Computed values

the reaction 6 Al(CH3CH(CH2)CH3)3(g) + Ru(dmbd)(CO)3(g) → RuAl6(s) + dmbd(g) + 9 CH3CH(CH3)CH3(g) + 9 CH3C(CH2)CH3(g) + 3 CO(g), dmbd: 2,3-dimethylbutadiene
functional: rev-vdW-DF2
remark: this method missed its lab check, putting depositions too far uphill
reaction energy from total electronic energies: 0.50 eV
ΔrG at 200 °C, pi = 1 bar for every gas: -10.85 eV
ΔrG at 300 °C, pi = 1 bar for every gas: -13.07 eV
ΔrG at 400 °C, pi = 1 bar for every gas: -15.25 eV

the reactant complex of the gas-phase abstraction MoF5 + H → MoF4 + HF, triplet
functional: PW6B95-D3(BJ)//ωB97X-D3(BJ)
remark: not checked against measurements
enthalpy at 298 K with respect to the infinitely separated reactants: 0.6 kJ mol⁻¹

wurtzite ZnO with Mg on 25% of the cation sites, with the dopants filling adjacent basal planes in turn, stress-free, Zn36Mg12O48 cell
functional: LDA
remark: not checked against measurements
piezoelectrically stiffened longitudinal sound velocity along the c axis: 6.79 km/s

dissociation of adsorbed NH2NH into adsorbed NHNH and H on Mo(110)
functional: r2SCAN+rVV10//rev-vdW-DF2
remark: the same calculation in rev-vdW-DF2 missed its lab check
activation energy from the adsorbed reactant: 1.00 eV

amorphous SiO2 with 4.1 OH/nm², reaction O-H* + Ru(cymene)(chd) → O-Ru(cymene)(chd·H)* (Ru(cymene)(chd) = (1,3-cyclohexadiene)(p-cymene)ruthenium) at a full inhibitor layer of (dimethylamino)trimethylsilane (bound by SiMe3(NMe2) + H* → SiC3H9* + C2H7N; 2.8 per nm²), less one molecule per cell,, 1.45 nm² cell
functional: optB88-vdW//r2SCAN+rVV10
remark: not checked against measurements; one patch of a glass that a learned potential made; the slab has a lower form
energy of the adsorbed products relative to the separated reactants: -0.44 eV

amorphous In-Ga-Zn-O (In:Ga:Zn = 4:2:3), In atom (bonded to 6 O; 3.24 Å from the defect) at interstitial H (charge -1; as H on metal; nearest metals Zn at 1.6 Å, Zn at 2.0 Å, Ga at 2.5 Å, In at 3.2 Å and In at 3.2 Å)
functional: LAK on r2SCAN geometries
remark: such values missed their lab check, which had only other elements; a learned potential made the glass; usually not the lowest form at this charge
quadrupole coupling constant C_Q of ¹¹⁵In: 107 MHz

monoclinic P21/c ZrO2 with 6.25% cation-site Gd doping and 1.56% of O sites vacant for charge compensation, clamped to the polar phase's (001) plane at 0% biaxial strain, in its own lowest orientation, one quasi-random Zr30Gd2O63 cell
functional: HSE06 on r2SCAN+rVV10 geometries
remark: not checked against measurements
energy relative to the polar orthorhombic Pca2_1 film: -40.5 meV per formula unit

amorphous In-Ga-Zn-O (In:Ga:Zn = 5:1:3), Zn atom (bonded to 5 O; to 4 O without the defect; 2.41 Å from the defect) at interstitial H (charge -1; as a hydroxyl; nearest metals Zn at 2.4 Å, In at 2.6 Å, In at 2.7 Å, In at 2.7 Å and In at 2.8 Å)
functional: r2SCAN
remark: such values missed their lab check; a learned potential made the glass; it may ionize in a larger cell; metals trap two of the electrons, and in HSE06 such forms are almost never as stable as charge +1
⁶⁷Zn NMR quadrupolar coupling parameter C_Q: 18.9 MHz
quadrupole asymmetry parameter η: 0.61